Calculated properties

According to PBEsol on HSE06 geometries, Ti on Si's site next to a vacancy of N in β-Si3N4 (P63/m) (charge 0, spin 1/2, on the N site with 3 Si at a mean 1.73 Å, about Cs symmetry, nucleus: N with 3 Si at 1.76 to 1.77 Å and 1 Ti at 2.75 Å, 2.75 Å from the atom with the most spin) has a ¹⁴N isotropic hyperfine coupling constant of 22.3 MHz, a dipolar hyperfine coupling T of ¹⁴N (A∥ = A_iso + 2T) of 2.15 MHz, a ¹⁴N nuclear quadrupole coupling constant of -1.90 MHz and a net unpaired spin inside the atomic Voronoi polyhedron of 0.051 electrons.